1. breaking of the Si–O bond in the SiO2 model compound Si(OSiH3)2F-OSiH3 by HF combined with H3PO4 under aqueous conditions, 3 further explicit waters, etchant at 1 mol/L, its parts already together, associative path: LC-ωPBE-D3(BJ)/SMD//B3LYP-D4 (remark: this method missed its lab check) complexation free energy at 25 °C (reactant complex minus separated reactants) 28.6 kJ mol⁻¹, ΔG‡(TS1) vs. separated reactants (Si–F formation + H transfer, 25 °C) 62.5 kJ mol⁻¹, Gibbs free energy at 25 °C of adduct intermediate Int1 referenced to the infinitely separated reactants 44.5 kJ mol⁻¹, Gibbs energy ΔG of the 2nd intermediate (addition complex) relative to the infinitely separated reactants at 25 °C 48.9 kJ mol⁻¹, ΔG(TS3, Si–O cleavage) vs. separated reactants at 25 °C 55.8 kJ mol⁻¹, Gibbs free energy of the product complex relative to the separated reactants at 25 °C 34.7 kJ mol⁻¹
2. gaseous [RuCp(CO)2]2: PBE0-D3(BJ) permanent dipole moment 0.01 D, HOMO energy, E_HOMO -5.56 eV, calculated frontier orbital energy gap 4.24 eV, ZPE 539.2 kJ mol⁻¹, S° at T = 298 K 596 J/(mol K), harmonic frequency of the strongest IR band 2063 cm⁻¹
3. hydroxylated m-ZrO2(-111) slab with 4.5 bridge-bonded OH per nm² of surface, surface Zr atom (bonded to 6 O, and to F of the adsorbate; 1.6 Å below the adsorbate-free surface's top heavy atom) beside reacted CF3COOH (split into C2F3O2 (on Zr) and H (on O)), coverage 0.75 per nm²: PBEsol ΔSCF on r2SCAN+rVV10 geometries (remark: its lab check passed, but had no case like this; other products may be lower; less sure for a transition metal in a compound) ΔBE(Zr 3d5/2) vs. the substrate peak -0.22 eV
4. In-Ga-Zn oxide (amorphous, 4:2:3 metal atomic ratio), O atom (bonded to 2 In and 1 Zn; 4.00 Å from the defect) at interstitial H (charge -1; as a hydroxyl; nearest metals In at 2.3 Å, Zn at 2.5 Å, In at 2.6 Å, Zn at 2.8 Å and In at 2.9 Å): r2SCAN meta-GGA (remark: such values missed their lab check; a learned potential made the glass; metals trap two of the electrons, and in HSE06 such forms are almost never as stable as charge +1; includes a lasting rearrangement of the glass) C_Q (e²qQ/h) of ¹⁷O -2.53 MHz, quadrupolar asymmetry parameter ηQ 0.85